{"compound": "pristine Pt(111)", "system": "(ethylcyclopentadienyl)(pyrrolyl)ruthenium adsorbed, simulation cell cross-section 1.07 nm²", "method": "rev-vdW-DF2//r²SCAN+rVV10", "remark": "this method missed its lab check on desorption; a lower, reacted state exists; its electronic state is in doubt", "molecular adsorption energy (negative if bound) [eV]": -1.94}
{"compound": "amorphous SiO2 with 4.1 OH per nm²", "system": "bis(N,N'-diisopropylacetamidinato)cobalt adsorbed, 1.45 nm² cell", "method": "ωB97M-V//r²SCAN+rVV10", "remark": "not checked against measurements; one patch of a glass that a learned potential made; the slab has a lower form", "molecular adsorption energy (negative if bound) [eV]": -1.58}
{"compound": "pristine Mo(110)", "system": "MoF6 adsorbed on a full inhibitor layer of pyridine (bound by pyridine → C5H4N* + ½ H2; 4.6 per nm²), less one molecule per cell,, simulation cell cross-section 1.54 nm²", "method": "rev-vdW-DF2//r²SCAN+rVV10", "remark": "not checked against measurements; the inhibitors move aside, over an unknown barrier", "molecular adsorption energy (negative if bound) [eV]": -2.18}
{"compound": "amorphous Al2O3 with 7.2 OH per nm²", "system": "(cyclopentadienyl)indium adsorbed on a full inhibitor layer of aniline (bound by aniline + OH* → C6H6N* + H2O; 4.5 per nm²), 1.11 nm² cell", "method": "ωB97M-V//r²SCAN+rVV10", "remark": "not checked against measurements; one patch of a glass that a learned potential made; the slab has a lower form", "molecular adsorption energy (negative if bound) [eV]": -0.41}
{"compound": "pristine (100) surface of TiN", "system": "tricarbonyl(trimethylenemethane)ruthenium adsorbed on a full inhibitor layer of isopropanol (bound by iPrOH → C3H7O* + ½ H2; 5.0 per nm²), less one molecule per cell,, simulation cell cross-section 1.78 nm²", "method": "optB88-vdW//r²SCAN+rVV10", "remark": "not checked against measurements; its electronic state is in doubt", "molecular adsorption energy (negative if bound) [eV]": -0.73}
{"compound": "pristine Cu(111)", "system": "bis(diethylamino)silane adsorbed on a full inhibitor layer of aniline (bound by aniline → C6H6N* + ½ H2; 5.4 per nm²), less one molecule per cell,, simulation cell cross-section 1.48 nm²", "method": "rev-vdW-DF2//r²SCAN+rVV10", "remark": "not checked against measurements", "molecular adsorption energy (negative if bound) [eV]": -0.54}
{"compound": "pristine Ru(0001)", "system": "(cyclopentadienyl)tris(dimethylamido)hafnium adsorbed on a full inhibitor layer of butyltrihydroxysilane (bound by Si(nBu)(OH)3 → SiC4H11O3* + ½ H2; 5.1 per nm²), less one molecule per cell,, simulation cell cross-section 1.57 nm²", "method": "optB88-vdW//r²SCAN+rVV10", "remark": "not checked against measurements; the reference layer relaxed to a lower form", "molecular adsorption energy (negative if bound) [eV]": -0.95}
{"compound": "amorphous Si3N4 with 4.3 NH2 and 4.3 NH per nm²", "system": "Si(NCO)4 adsorbed, 1.16 nm² cell", "method": "r²SCAN+rVV10", "remark": "not checked against measurements; one patch of a glass that a learned potential made; the slab has a lower form", "molecular adsorption energy (negative if bound) [eV]": -0.98}